Calculated properties

| formula | symmetry | theory | remark | result |
|---|---|---|---|---|
| TaEuCa2O6 | Pc | r2SCAN | - | average atomic basin volume of calcium from Bader analysis 11.6 Å³; average atomic basin volume of europium from Bader analysis 15.2 Å³; average atomic basin volume of tantalum from Bader analysis 8.9 Å³; average atomic basin volume of oxygen from Bader analysis 14.2 Å³ |
| CrTlNa2Br6 | R3 | r²SCAN+U+rVV10 | - | effective density of states in the valence band at 300 K 5e+20 cm⁻³; energy offset ΔE to the next same-spin valence band 0.47 eV; E_VBM − E_VBM(opposite spin) 0.03 eV |
| NiCoY2B2N2 | P-4m2 | r2SCAN | metallic, and in good metals electrons carry most of the heat | electronic part of the thermal conductivity at 300 K derived from the electrical resistivity via the W–F law 26 W/m-K; ratio of bulk to shear moduli (K/G) 1.74; longitudinal speed of sound 7.46 km/s; shear sound velocity 4.25 km/s; Debye velocity 4.73 km/s; T_Debye 628 K; minimal lattice thermal conductivity (k_min) 1.8 W/m-K |
| Zr2Pt2Cu2InAl | P-4m2 | r2SCAN | - | magnitude of the In quadrupole coupling constant 9.95 MHz; highest zero-field quadrupole resonance frequency of the In nuclei 1.66 MHz; electric field gradient Vzz at Al 0.10 ×10²¹ V/m²; (Vxx − Vyy)/Vzz at the Al site 0.00; magnitude of the Al quadrupole coupling constant 0.344 MHz; highest zero-field quadrupole resonance frequency of the Al nuclei 0.103 MHz |
| Cd2PbCs3Cl9 | P-3m1 | r²SCAN + spin-orbit coupling | - | spin splitting ΔEVB 0.00 meV; linear spin-splitting coefficient for holes 0.00 eV Å; spin-orbit-induced spin splitting in the conduction band 0.00 meV; conduction-band spin-splitting coefficient α 0.00 eV Å |
| SnCuTb3S7 | P63 | r2SCAN | 4f levels left out | ∂Eg/∂p 29.4 meV/GPa; computed ∂Eg/∂(ln V) -1.88 eV; computed direct-gap volume deformation potential aV -1.88 eV; incompressibility K 63.9 GPa |
| PtNi2Na2O6 | C2/m | HSE06 | - | computed direct band gap 2.14 eV; computed energy gap including spin-orbit interaction 2.02 eV |
| La3IrGa3Si2 | P-62m | r2SCAN | - | DOS at EF 0.27 per eV per atom |
| YAsO3 | R-3 | r²SCAN+rVV10 | - | energy spacing of the two uppermost valence bands 0.05 eV |
| stannite SnCoCu2Se4 | - | r2SCAN | - | copper 3d occupation number per atom 9.7; occupied Cu 3d band center relative to the valence band maximum -2.00 eV; cobalt 3d occupation number per atom 7.5; occupied Co 3d band center relative to the valence band maximum -2.79 eV; tin 5s occupation number per atom 1.4; occupied Sn 5s band center relative to the valence band maximum -8.33 eV |
| C9H6S2 | P-1 | r²SCAN+rVV10 | - | effective electron mass at 8° to the [11−1] direction 2.1 m_e; effective electron mass at 13° to the [1−10] direction 3.4 m_e; electron effective mass at 21° from the c axis 13 m_e |
| Zr2RhIr | Cmcm | r2SCAN | - | zirconium 4d occupation number per atom 2.9; occupied Zr 4d band centre relative to EF -2.97 eV; rhodium 4d occupation number per atom 8.3; occupied Rh 4d band centre relative to EF -3.00 eV; iridium 5d occupation number per atom 8.0; occupied Ir 5d band centre relative to EF -3.28 eV |